Computed values

[DFT (r2SCAN)] LaCu2Ge2 (lanthanum copper germanide) (I4/mmm): Cu quadrupolar coupling constant CQ (absolute value) = 6.03 MHz, highest Cu NQR frequency = 3.02 MHz, Vzz at the Ge nucleus = 7.95 ×10²¹ V/m², asymmetry parameter η of the Ge EFG tensor = 0.00, Ge quadrupolar coupling constant CQ (absolute value) = 37.7 MHz, highest Ge NQR frequency = 6.28 MHz
[DFT (r2SCAN)] Sr3Ru4Sn4 (I-43m): Ru quadrupolar coupling constant CQ (absolute value) = 27.4 MHz, highest Ru NQR frequency = 8.22 MHz, Vzz at the Sn nucleus = -16.5 ×10²¹ V/m², asymmetry parameter η of the Sn EFG tensor = 0.00
[DFT (r2SCAN)] La2MnCo2 intermetallic (Immm): Mn quadrupolar coupling constant CQ (absolute value) = 61.6 MHz, highest Mn NQR frequency = 18.2 MHz, Vzz at the Co nucleus = 3.06 ×10²¹ V/m², asymmetry parameter η of the Co EFG tensor = 0.69, Co quadrupolar coupling constant CQ (absolute value) = 31.1 MHz, highest Co NQR frequency = 6.33 MHz
[DFT (r2SCAN)] SrCaCuSi3 (strontium calcium copper silicide) (Fmmm): Ca quadrupolar coupling constant CQ (absolute value) = 0.349 MHz, highest Ca NQR frequency = 0.074 MHz, Vzz at the Cu nucleus = 5.70 ×10²¹ V/m², asymmetry parameter η of the Cu EFG tensor = 0.01, Cu quadrupolar coupling constant CQ (absolute value) = 30.3 MHz, highest Cu NQR frequency = 15.2 MHz
[r2SCAN+rVV10] GaCuTe4Cl4 (P21/c): Ga quadrupolar coupling constant CQ (absolute value) = 22.3 MHz, highest Ga NQR frequency = 11.3 MHz
[DFT (r2SCAN)] TaVMo6 intermetallic (P4/mmm): V quadrupolar coupling constant CQ (absolute value) = 0.185 MHz, highest V NQR frequency = 0.040 MHz
[DFT (r2SCAN)] Zr2TiPd4Sb4 (zirconium titanium palladium antimonide) (I-42m): Ti quadrupolar coupling constant CQ (absolute value) = 3.86 MHz, highest Ti NQR frequency = 0.827 MHz
[r2SCAN+rVV10] Fr2SeI4 (I4/mmm): I quadrupolar coupling constant CQ (absolute value) = 988 MHz, highest I NQR frequency = 296 MHz
[r2SCAN+U+rVV10] NiCo2O6 (nickel cobalt oxide) (C2/m): Co quadrupolar coupling constant CQ (absolute value) = 136 MHz, highest Co NQR frequency = 28.9 MHz
[r2SCAN+rVV10] KSrInCl6 (P-31c): Sr quadrupolar coupling constant CQ (absolute value) = 24.7 MHz, highest Sr NQR frequency = 4.11 MHz, Vzz at the In nucleus = -0.011 ×10²¹ V/m², asymmetry parameter η of the In EFG tensor = 0.00, In quadrupolar coupling constant CQ (absolute value) = 0.201 MHz, highest In NQR frequency = 0.034 MHz
[DFT (r2SCAN)] MgHfZr6 intermetallic (P4/mmm): Hf quadrupolar coupling constant CQ (absolute value) = 757 MHz, highest Hf NQR frequency = 162 MHz
[DFT (r2SCAN)] kurgantaite (SrCaB5O9Cl·H2O): Ca quadrupolar coupling constant CQ (absolute value) = 1.56 MHz, highest Ca NQR frequency = 0.324 MHz, Vzz at the Cl nucleus = 2.56 ×10²¹ V/m², asymmetry parameter η of the Cl EFG tensor = 0.95, Cl quadrupolar coupling constant CQ (absolute value) = 5.05 MHz, highest Cl NQR frequency = 2.88 MHz
[DFT (r2SCAN)] MnScInS3 (manganese scandium indium sulfide) (Pnma): Sc quadrupolar coupling constant CQ (absolute value) = 3.65 MHz, highest Sc NQR frequency = 0.759 MHz, Vzz at the In nucleus = -14.7 ×10²¹ V/m², asymmetry parameter η of the In EFG tensor = 0.93, In quadrupolar coupling constant CQ (absolute value) = 274 MHz, highest In NQR frequency = 42.4 MHz
[DFT (r2SCAN)] CaMg6Zn6 intermetallic (P6/mmm): Zn quadrupolar coupling constant CQ (absolute value) = 2.36 MHz, highest Zn NQR frequency = 0.682 MHz
[r2SCAN+U+rVV10] Li2CaMnI6 (R3): Mn quadrupolar coupling constant CQ (absolute value) = 0.065 MHz, highest Mn NQR frequency = 0.019 MHz
[r2SCAN+rVV10] La3SI7 (P3m1): S quadrupolar coupling constant CQ (absolute value) = 1.14 MHz, highest S NQR frequency = 0.570 MHz